According to r2SCAN, orthorhombic Ca<sub>3</sub>Sb in Pnma has an E<sub>f</sub> of -0.7 eV per atom.

At the r2SCAN level, monoclinic Sr<sub>4</sub>CaSi<sub>2</sub> in P2<sub>1</sub>/m (remark: the magnetic order is undecided) shows a total magnetic moment per atom of 0.0 μB/atom.

At the r2SCAN level, Ba2LaAg2 in C2/m shows a theoretical VBM–CBM gap of 0.0 eV.

At the r2SCAN+U level, rhombohedral Lu<sub>2</sub>CuFeO<sub>5</sub> in R3m shows an E<sub>f</sub> of -2.7 eV per atom.